First-principles data

* monoclinic Cd2Sn2AsSb3 (C2, no. 5), uniaxial strain ∥ [100]: +1.5%: r²SCAN longest center-to-vertex distance in the Sn coordination polyhedron 2.842 Å, avg. transverse strain εT -0.493 %
* orthorhombic Ca2SnTe3 (Immm, no. 71), uniaxial strain ∥ [010]: -1%: r²SCAN longest center-to-vertex distance in the Sn coordination polyhedron 3.212 Å, avg. transverse strain εT 0.109 %
* triclinic NaAlSnTeSe3 (P1, no. 1), at p = 6 GPa: r²SCAN longest center-to-vertex distance in the Sn coordination polyhedron 2.692 Å, ΔV/V -19.80 %
* monoclinic SnSi6C (Pm, no. 6), -2.25% (100) biaxial strain: r²SCAN longest center-to-vertex distance in the Sn coordination polyhedron 2.569 Å, lattice strain perpendicular to the (100) planes 0.720 %
* PbSi3C3Sn (Pm), -1% biaxial strain in the (001) plane: r²SCAN longest center-to-vertex distance in the Sn coordination polyhedron 2.426 Å, lattice strain perpendicular to the (001) planes 0.639 %
* monoclinic Ba2Sn3O8 (C2/m, no. 12), +1.5% (001) biaxial strain: HSE06 longest center-to-vertex distance in the Sn coordination polyhedron 2.221 Å, lattice strain perpendicular to the (001) planes -1.500 %
* triclinic Cu2ZnSnS3Se (P1, no. 1): r²SCAN longest center-to-vertex distance in the Sn coordination polyhedron 2.546 Å